At the r²SCAN level, a neutral vacancy on the Ir sublattice in Y₂Ir₃Ga [P6₃/mmc] (36-atom cell) shows a density of states within about 0.4 eV of the Fermi level of 0.563 states/eV per atom.

According to LDA, neutral Si on the Ge site in GeSi₂ [I4₁/amd] (30-atom cell, Ge-rich) (remark: doubtful: it includes the strain energy of another functional's geometry) has a formation energy of 0.0 eV.

According to HSE06, a (101)-oriented LaNi₄Si₂ surface [I4/mcm] (12.8 Å film) has a calculated band gap of 0.0 eV.

At the PBEsol level, a (112̄0)-oriented Ga₄NP₃ surface [P3m1] (5.5 Å film) shows an electron affinity of 4.4 eV.

According to MACE-MPA-0 (machine-learned potential), a neutral vacancy on the Sb sublattice (site 6 of 7) in ordered In₀.₈₇₅Ga₀.₁₂₅As₀.₁₂₅Sb₀.₈₇₅ [Cm] (48-atom cell, from the pure elements) has a formation energy of 1.9 eV.

According to r²SCAN, a substitutional Cd impurity at the Ga site in orthorhombic lanthanum gallate (1 in 8) has a substitution energy of 4.6 eV.

According to HSE06, the (10-10) surface of C14 TiCr2 [P63/mmc] (8.4 Å film) (remark: doubtful: it includes the strain energy of another functional's geometry) has a surface energy of 3.1 J/m².

According to PBEsol, Cs2PtCl2Br2 [Pmm2] has a bulk modulus of 10 GPa.

At the SevenNet-l3i5 (machine-learned potential) level, a substitutional Zr impurity at the La site in Rb₂LaOsO₆ [Fm3̄m] (1 in 4) shows a substitution energy of 0.4 eV.

At the PBEsol level, a (111)-oriented L12 VPd₃ surface (6.6 Å film) (remark: doubtful: the cells may be in different spin or electronic states, so their differences needn't come from the stated change) shows a net magnetic moment of 0.2 μB per atom.

At the rVV10 level, a sheet of Sb2S2Te [R3m] (1 layer) shows a hole mass (harmonic mean over directions) of 0.574 m_e.

According to HISS, a neutral vacancy on the S sublattice (site 6 of 7) in NbW₃S₇Se [Cm] (24-atom cell) has a density of states within about 0.4 eV of the Fermi level of 0.100 states/eV per atom.

At the PBEsol level, Nb substituting for Ge in Ga2GeO5 [Pnnm] (1 in 4) (remark: doubtful) shows a net spin moment of the cell of 0.159 μB.

At the PBEsol level, a (112̄0)-oriented Np₂NSb surface [R3̄m] (10.0 Å film) shows a work function of 3.1 eV.

At the HSE06 level, the (010) surface of HfZrW2C4 [C2/m] (4.7 Å film) shows a density of states within about 0.2 eV of the Fermi level of 0.340 states/eV per atom.

At the r²SCAN level, a substitutional Ca impurity at the Mg site in ordered Mg₀.₅Zn₀.₅La₂ [P4/mmm] (1 in 4) shows a substitution energy of 0.6 eV.